First-principles data

With a photovoltaic cell's simulation (drift-diffusion, with HSE06's gap and AMSET on r2SCAN's bands), we obtain for RhSCl in P3m1 a η_PV (405 nm laser illumination) of 56.5 %, a FF (laser, λ = 405 nm) of 89 %, a short-circuit current per unit incident power under 405 nm laser illumination of 326 mA/W and an open-circuit voltage (V_OC) at a laser wavelength of 405 nm of 1.94 V.
With a photovoltaic cell's simulation (drift-diffusion, with HSE06's gap and AMSET on r2SCAN's bands), we obtain for ordered Mg0.5Zn0.5Se in Pna2_1 (light: 405, lifetime: 1, gap: HSE06, bands: semilocal) a η_PV (405 nm laser illumination) of 65.5 %, an open-circuit voltage (V_OC) at a laser wavelength of 405 nm of 2.43 V, a short-circuit current per unit incident power under 405 nm laser illumination of 321 mA/W and a FF (laser, λ = 405 nm) of 84 %.
With a photovoltaic cell's simulation (drift-diffusion, with HSE06's gap and AMSET on r2SCAN's bands), we obtain for HfPb2O4 in Pbam (light: 405, lifetime: 1, gap: HSE06, bands: semilocal) a η_PV (405 nm laser illumination) of 1.1 %, an open-circuit voltage (V_OC) at a laser wavelength of 405 nm of 2.15 V, a short-circuit current per unit incident power under 405 nm laser illumination of 10 mA/W and a FF (laser, λ = 405 nm) of 49 %.
With a photovoltaic cell's simulation (drift-diffusion, with G0W0's gap and AMSET on r2SCAN's bands), we obtain for PbCrO4 in P21/c (light: 405, lifetime: 1, gap: G0W0, bands: semilocal) a η_PV (405 nm laser illumination) of 0.00 %.
Calculations on BeCdSe2 in Pna2_1 (light: 405, lifetime: 1, gap: HSE06, bands: semilocal) with a photovoltaic cell's simulation (drift-diffusion, with HSE06's gap and AMSET on r2SCAN's bands) yield a η_PV (405 nm laser illumination) of 63.7 %, an open-circuit voltage (V_OC) at a laser wavelength of 405 nm of 2.29 V, a short-circuit current per unit incident power under 405 nm laser illumination of 312 mA/W and a FF (laser, λ = 405 nm) of 89 %.
With a photovoltaic cell's simulation (drift-diffusion, with HSE06's gap and AMSET on r2SCAN's bands), we obtain for SbI2Cl in P-1 (light: 405, lifetime: 1, gap: HSE06, bands: semilocal) a η_PV (405 nm laser illumination) of 61.3 %, an open-circuit voltage (V_OC) at a laser wavelength of 405 nm of 2.12 V, a short-circuit current per unit incident power under 405 nm laser illumination of 326 mA/W and a FF (laser, λ = 405 nm) of 89 %.